Simulation summary

Within r²SCAN, Nb3Mo4 [No. 166] (spin-orbit: if heavy) is found to have a square-wire resistivity ρ (w = 8 nm, T = 300 K) of 14.2 micro-ohm cm. Within PBEsol, NaNiGa2Al4 [No. 123] is found to have a square-wire resistivity ρ (w = 8 nm, T = 300 K) of 19.8 micro-ohm cm. Within r²SCAN, VMo2 [No. 164] (spin-orbit: if heavy) is found to have a square-wire resistivity ρ (w = 8 nm, T = 300 K) of 10.2 micro-ohm cm. K7LiTe [P-6m2] was studied in PBEsol, where its square-wire resistivity ρ (w = 8 nm, T = 300 K) equals 24.8 micro-ohm cm. Zr4MoGe3 [No. 162] was studied in PBEsol, where its square-wire resistivity ρ (w = 8 nm, T = 300 K) equals 77.1 micro-ohm cm. Within PBEsol, Ca2N (dicalcium nitride) [No. 166] is found to have a square-wire resistivity ρ (w = 8 nm, T = 300 K) of 27.3 micro-ohm cm. Within PBEsol, AlB2-type NbB2 [P6/mmm] is found to have a square-wire resistivity ρ (w = 8 nm, T = 300 K) of 15.9 micro-ohm cm. Ca3MgPd2Ag [No. 63] was studied in PBEsol, where its square-wire resistivity ρ (w = 8 nm, T = 300 K) equals 22.8 micro-ohm cm. Ni2InP [No. 59] was studied in PBEsol, where its square-wire resistivity ρ (w = 8 nm, T = 300 K) equals 24.2 micro-ohm cm. Within PBEsol, YSnSi [No. 63] is found to have a square-wire resistivity ρ (w = 8 nm, T = 300 K) of 20.5 micro-ohm cm. Sc3S4 [No. 65] was studied in PBEsol, where its square-wire resistivity ρ (w = 8 nm, T = 300 K) equals 40.1 micro-ohm cm. Within PBEsol, MgCoAl4 [No. 51] is found to have a square-wire resistivity ρ (w = 8 nm, T = 300 K) of 20.9 micro-ohm cm. Sc6C2O2N [No. 12] was studied in PBEsol, where its square-wire resistivity ρ (w = 8 nm, T = 300 K) equals 34.0 micro-ohm cm. Within PBEsol, Zr2MoN2 [No. 129] is found to have a square-wire resistivity ρ (w = 8 nm, T = 300 K) of 22.4 micro-ohm cm. Ca2YN2 [No. 164] was studied in PBEsol, where its square-wire resistivity ρ (w = 8 nm, T = 300 K) equals 29.3 micro-ohm cm.